Simulation summary

GGA-PBEsol gives tetragonal ordered Sc0.5Al0.5N (space group P4/mmm) (remark: doubtful) a static dielectric constant of 68.